Calculated properties

| Formula | Space group | Case | Functional | Remark | Result |
|---|---|---|---|---|---|
| LiNbO3-type MgSiO3 | - | - | rSCAN | - | directional harmonic mean hole mass ⟨1/m_h*⟩⁻¹ 1.782 mₑ |
| Pb2ZnO3 | P4mm | - | LDA | - | directional harmonic mean hole mass ⟨1/m_h*⟩⁻¹ 1.296 mₑ |
| W2SSeTe2 | #156 | at a pressure of 0.5 GPa | rev-vdW-DF2 | - | directional harmonic mean hole mass ⟨1/m_h*⟩⁻¹ 0.960 mₑ |
| GeSi3O8 | #47 | - | PBE | - | directional harmonic mean hole mass ⟨1/m_h*⟩⁻¹ 1.323 mₑ |
| PbCl2 | - | sheet, on the lattice of PbBr2 | optB88-vdW | - | directional harmonic mean hole mass ⟨1/m_h*⟩⁻¹ 1.773 mₑ |
| CdSnAl4O8 | C2/m | - | PBE | - | directional harmonic mean hole mass ⟨1/m_h*⟩⁻¹ 1.383 mₑ |
| Ag2PbGeTe4 | Ama2 | -0.8% biaxial strain in the (001) plane | AM05 | doubtful | directional harmonic mean hole mass ⟨1/m_h*⟩⁻¹ 0.176 mₑ |
| Y2CdSe4 | Fd-3m | at 2 GPa | LDA | - | directional harmonic mean hole mass ⟨1/m_h*⟩⁻¹ 0.283 mₑ |
| MgBeO2 | P3m1 | - | PBEsol | doubtful | directional harmonic mean hole mass ⟨1/m_h*⟩⁻¹ 1.264 mₑ |
| willemite-II Si3N4 | - | - | PBEsol | doubtful | directional harmonic mean hole mass ⟨1/m_h*⟩⁻¹ 1.316 mₑ |
| TaO2Br | #123 | - | PBE | doubtful | directional harmonic mean hole mass ⟨1/m_h*⟩⁻¹ 1.887 mₑ |
| Pt2SSe3 | - | two-dimensional (2D) nanosheet | r2SCAN | doubtful | directional harmonic mean hole mass ⟨1/m_h*⟩⁻¹ 2.546 mₑ |
| ZrCl4 | #13 | - | GLLB-SC | doubtful | directional harmonic mean hole mass ⟨1/m_h*⟩⁻¹ 1.956 mₑ |
| Ag3CuCl2Br2 | #166 | - | r2SCAN+D3(BJ) | - | directional harmonic mean hole mass ⟨1/m_h*⟩⁻¹ 1.906 mₑ |
| MgZnO2 | #6 | biaxial ε_∥ = -1.5%, (001) plane | PBE | - | directional harmonic mean hole mass ⟨1/m_h*⟩⁻¹ 1.131 mₑ; E_strain 3.205 meV per atom; average of the two in-plane principal stresses (tension taken as positive) -2.639 GPa |
| CsAlSeTe | Fmmm | - | PBE | - | directional harmonic mean hole mass ⟨1/m_h*⟩⁻¹ 0.584 mₑ |
| HfGeSi4N8 | #82 | +1% uniaxial strain parallel to [001] | PBE | doubtful | directional harmonic mean hole mass ⟨1/m_h*⟩⁻¹ 2.319 mₑ |
| ZrSiC2 | #156 | - | r2SCAN | doubtful: the gap is so narrow that the bands may be inverted | directional harmonic mean hole mass ⟨1/m_h*⟩⁻¹ 0.305 mₑ |
| GeP | - | two-dimensional (2D) nanosheet, biaxial strain ε_∥ = -1% | r2SCAN | - | directional harmonic mean hole mass ⟨1/m_h*⟩⁻¹ 0.663 mₑ; E_strain 2.471 meV per atom; average in-plane stress σ_2D (+ tensile, − compressive) -1.136 N/m |
| Mn2PI | #8 | - | PBE | doubtful | directional harmonic mean hole mass ⟨1/m_h*⟩⁻¹ 0.519 mₑ |
| CuBiO2 | #71 | - | vdW-DF-C09 | - | directional harmonic mean hole mass ⟨1/m_h*⟩⁻¹ 1.353 mₑ |
| CdZnGe2O6 | R3 | - | WC | - | directional harmonic mean hole mass ⟨1/m_h*⟩⁻¹ 2.263 mₑ |
| Sr2HfZrO6 | I4/m | +0.8% biaxial strain in the (001) plane | PBEsol | doubtful | directional harmonic mean hole mass ⟨1/m_h*⟩⁻¹ 2.198 mₑ |
| LaCuHf2O6 | #123 | - | PBEsol | doubtful | directional harmonic mean hole mass ⟨1/m_h*⟩⁻¹ 3.197 mₑ |
| Li2AgCl3 | #71 | biaxial ε_∥ = +2.4%, (100) plane | PBE | doubtful | directional harmonic mean hole mass ⟨1/m_h*⟩⁻¹ 1.333 mₑ |
| tetragonal PbTiO3 | #99 | biaxial ε_∥ = -1.6%, (110) plane | LDA | - | directional harmonic mean hole mass ⟨1/m_h*⟩⁻¹ 0.417 mₑ; E_strain 4.620 meV per atom; average of the two in-plane principal stresses (tension taken as positive) -3.947 GPa |
| ZrGeO4 | #65 | - | PBE | - | directional harmonic mean hole mass ⟨1/m_h*⟩⁻¹ 1.769 mₑ; G_H 102.3 GPa; Hill Young's modulus E_H 261.7 GPa; Poisson's ratio (Voigt–Reuss–Hill average) 0.280; polycrystalline longitudinal sound velocity 7.800 km s⁻¹ |
| Li4Cl3Br | #123 | - | PW91 | - | directional harmonic mean hole mass ⟨1/m_h*⟩⁻¹ 0.671 mₑ |
| Zr2GeSiO8 | Pmmm | - | PBE | - | directional harmonic mean hole mass ⟨1/m_h*⟩⁻¹ 2.248 mₑ |
| Pb3As2O8 | #5 | - | PBE+U | doubtful | directional harmonic mean hole mass ⟨1/m_h*⟩⁻¹ 2.198 mₑ |
| Sc4N3F3 | #5 | -2% uniaxial strain parallel to [100] | PBEsol | - | directional harmonic mean hole mass ⟨1/m_h*⟩⁻¹ 3.067 mₑ; E_strain 1.382 meV per atom; applied uniaxial stress (σ > 0 for tension) -1.662 GPa |
| Cd2P2O7 | C2/m | - | PBEsol | - | directional harmonic mean hole mass ⟨1/m_h*⟩⁻¹ 1.444 mₑ |